Crystal; System; Method; Remark; Result
Si3N4 on Si(001); "interstitial H (charge +1; 1.5 Å into the amorphous Si3N4 from the interface; nearest its centre are H at 0.0 Å, N at 1.0 Å and Si at 2.3 Å) in a stack"; PBEsol on HSE06 geometries; "atoms' shifts narrowly missed their lab check; one small model of the interface"; "defect-induced N 1s BE shift in the initial-state approximation (one atom, 1.0 Å from the defect center) 2.44 eV; initial-state Si 2p BE shift due to the defect for the atom with the lower of 2 distinct values 2.3 Å from its center 0.84 eV; initial-state Si 2p BE shift due to the defect for the atom with the higher of 2 distinct values 2.3 Å from its center 0.99 eV; defect-induced Si 2p BE shift in the initial-state approximation (one atom, 2.4 Å from the defect center) 0.90 eV; defect-induced N 1s BE shift in the initial-state approximation (one atom, 2.5 Å from the defect center) 0.64 eV; initial-state N 1s BE shift due to the defect for the atom with the lower of 2 distinct values 2.8 Å from its center 0.41 eV"
dissociative electron attachment to gas-phase AlCl2(OCH2CF3) yielding AlCl(OCH2CF3)⁻ + Cl; -; PBE0-D3(BJ)//ωB97X-D3(BJ); not checked against measurements; thermochemical threshold Eth(0 K) 2.72 eV
isolated neutral Sc–Cs atom pair; lowest electronic state found, head-on collision, by centre-of-mass energy; scalar-relativistic ωB97M-V; not checked against measurements; "closest-approach distance at 1 eV 2.508 Å; closest-approach distance at 3 eV 2.191 Å; closest-approach distance at 10 eV 1.846 Å; closest-approach distance at 30 eV 1.523 Å; closest-approach distance at 100 eV 1.170 Å; closest-approach distance at 300 eV 0.881 Å"
a single Au adatom at an A step (with a square microfacet) of Co(0001); -; transition-state theory on RPBE; the same calculation in r2SCAN+rVV10 missed its lab check on barriers; per-path rate constant for adatom hopping on the terrace at 25 °C 4.4e+10 s⁻¹
reaction [Ce(H2O)8]³⁺ + C2O4²⁻ ⇌ [Ce(C2O4)(H2O)6]⁺ + 2 H2O in aqueous solution; ligand, in any protonation state: oxalate; PBE0-D3(BJ)/SMD//B3LYP-D4 with 12 explicit outer waters; "the same calculation in ωB97M-V/SMD missed its lab check; the method's mean absolute error on like measurements is 2.2 log units"; log10 of the association constant at 25 °C 7.8
Ni_Te defect in a free-standing 2H-MoTe2 monolayer; -; r2SCAN+rVV10; -; q at EF = E_VBM + Eg/2 0.00 e
bare W(110); "reaction [C3H8N]* + HfCp(NMe2)3 → NMe2* + [C3H8N]Hf(C5H5)(NMe2)2* (HfCp(NMe2)3 = (cyclopentadienyl)tris(dimethylamido)hafnium) at a full inhibitor layer of trimethylamine (bound by NMe3 → C3H8N* + ½ H2; 3.4 per nm²), less one molecule per cell,, 1.48 nm² cell"; optB88-vdW//r2SCAN+rVV10; not checked against measurements; "ΔETS (vs. separated reactants) 1.63 eV; reaction barrier from the adsorbed state 2.85 eV"
the transition state of the gas-phase silylation Co(tmeda)Cl2 + Si2H6 → Co(tmeda)(SiH3)Cl + SiH3Cl; "quartet path; tmeda: tetramethylethylenediamine"; ωB97X-D3(BJ); -; "bond-forming Si···Cl distance 2.25 Å; forming-bond Si-Cl Mayer BO 0.75"